First-principles data

Task: estimate the HSEsol result for Hf₂TiInC in P2/m, no. 10.
Answer: mean density of states in a window of roughly ±0.4 eV centred on E_F 0.490 states/eV per atom

Q: What does r2SCAN meta-GGA give for Cs2Ru4As3P in Amm2?
A: The enthalpy of formation is -0.57 eV atom⁻¹.

Q: What does vdW-DF3-opt2 give for the (112̄0) face of Ag₃Cu in R3̄m, no. 166 (12.7 Å film) (remark: doubtful: it includes the strain energy of another functional's geometry)?
A: The surface energy σ is 1.22 J/m^2.

Task: estimate the MACE-MPA-0 (machine-learned potential) result for Mg₂Cd₂Zn₄AsTe₇ in P1, no. 1 (close pair).
Answer: pair binding energy (negative = bound) 0.289 eV

Task: estimate the HSE06 hybrid DFT result for LaSc2Al2 in P4/mbm.
Answer: theoretical band gap 0.00 eV

Task: estimate the rVV10 result for HfPtS₃Se in Pm, no. 6.
Answer: bulk modulus 41 GPa

Task: estimate the optB88-vdW result for lead substituting for antimony (site 1 of 3) in Au₅Sb₃ in Pmm2, no. 25 (1 in 12) (remark: doubtful: it includes the strain energy of another functional's geometry).
Answer: substitutional energy -0.37 eV

Task: estimate the GGA-PBEsol result for indium substituting for mercury (site 1 of 2) in ordered Mg₀.₂₅Hg₀.₇₅Se in I4̄2m, no. 121 (1 in 12).
Answer: theoretical energy separation between the highest filled and lowest empty states 0.000 eV

Task: estimate the r2SCAN+SOC result for indium substituting for tin in Zr₃Sn in Pm3̄m, no. 221 (1 in 8) (remark: doubtful: it includes the strain energy of another functional's geometry).
Answer: substitutional energy 0.40 eV

Task: estimate the r2SCAN+SOC result for GeSiCSn in Pmm2, no. 25 (remark: doubtful: it includes the strain energy of another functional's geometry).
Answer: enthalpy of formation 0.47 eV atom⁻¹

Q: What does DFT-LDA give for chromium substituting for silver (site 1 of 2) in silver tetrathiophosphate (Ag₃PS₄) in Pmn2₁, no. 31 (1 in 12)?
A: The total spin magnetic moment of the cell is 5 Bohr magnetons and the maximum site-projected spin moment is 4.122 Bohr magnetons.

Task: estimate the HSEsol result for RhAsS in P2₁3, no. 198.
Answer: theoretical band gap 1.89 eV
Experimentally, RhAsS (phase not stated) has a band gap of 1.2 eV.